DFT results

Compound & Case & Functional & Substitution energy [eV] \\
\hline
monoclinic Nb$_{6}$C$_{5}$ & Ta-for-Nb substitution (site 1 of 2), 1 in 18 & DFT (PBEsol) & -0.1 \\